Ag2Ga2Te3Se (C2) / r2SCAN+rVV10 / compression modulus 51 GPa
ZnBeSi2N4 (I-4), temperature: 300, grain: 20 / Boltzmann equation in r2SCAN / directionally averaged lattice thermal conductivity κ_L at 300 K from the r2SCAN phonon BTE 53.20 W m⁻¹ K⁻¹ / 300 K lattice thermal conductivity (LTC) in the lowest-κ direction from r2SCAN Boltzmann transport calculations 49.81 W m⁻¹ K⁻¹ / max-to-min anisotropy ratio of the phonon thermal conductivity at 300 K from r²SCAN BTE calculations 1.20 / average phonon linewidth-to-frequency ratio at 300 K from the Boltzmann transport equation with r2SCAN 0.36 % / ratio of coherence conductivity κ_c to total lattice thermal conductivity κ_L at 300 K (BTE with the r2SCAN functional) 0.22 % / direction-averaged κ_L (r2SCAN, 300 K, 20 nm grains) 9.5 W m⁻¹ K⁻¹
Ta2V4O9 (R-3c) / r2SCAN+U with independent particles and r2SCAN+U's gap, at long wavelengths / long-wavelength birefringence in the independent-particle approximation 0.095 / static refractive index in the independent-particle approximation 2.83
Mn4Sb2S7 (P-1) / derived from Berry phases for the Born charges (r2SCAN+rVV10) / mean Born dynamical charge on Sb 5.41 e
Sc4SiPS2 (I4/mmm) / GGA-PBEsol / formation energy from the elements -1.61 eV per atom
BaCeAs2 (Fd-3m), temperature: 300 / Boltzmann equation in r2SCAN+rVV10 / directionally averaged lattice thermal conductivity κ_L at 300 K from the r2SCAN phonon BTE 6.91 W m⁻¹ K⁻¹ / 300 K lattice thermal conductivity (LTC) in the lowest-κ direction from r2SCAN Boltzmann transport calculations 6.91 W m⁻¹ K⁻¹ / max-to-min anisotropy ratio of the phonon thermal conductivity at 300 K from r²SCAN BTE calculations 1.00 / average phonon linewidth-to-frequency ratio at 300 K from the Boltzmann transport equation with r2SCAN 0.67 % / ratio of coherence conductivity κ_c to total lattice thermal conductivity κ_L at 300 K (BTE with the r2SCAN functional) 4.93 %
Ga4Al2P4S3 (Cmc2_1), (010) surface / r²SCAN / surface energy γ 0.60 J/m²
TiC (titanium carbide) (P6_3/mmc), (11-22) surface / r²SCAN / surface energy γ 2.46 J/m² [measured: TiC (Fm-3m): mean surface energy 1.19 J/m² (polycrystal)]